According to rev-vdW-DF2, the (0 1 0) facet of Pt₂CoGe₄ (C2/m, monoclinic) (8.3 Å thick) (remark: doubtful: it includes the strain energy of another functional's geometry) has a specific surface energy of 1.49 J m⁻².
According to HSE06, the (0 1 0) facet of NiIrY₂ (P2₁/m, monoclinic) (6.1 Å thick) has a density of states N(E) averaged over approximately EF ± 0.2 eV of 0.587 states/eV per atom.
According to AM05, the neutral phosphorus vacancy in Cs₂GeP₂ (Ibam, orthorhombic) (30-atom supercell) has a total spin magnetic moment of the cell of 1 μB and a largest atomic spin magnetic moment of 0.277 μB.
According to HSE06, a neutral Te-on-Se antisite (3-fold site) in Ge3SSeTe (P1) (36-atom cell) has a calculated largest Eg near the Fermi energy of 0.610 eV and a calculated HOMO-LUMO energy gap ΔEHL of 0.610 eV.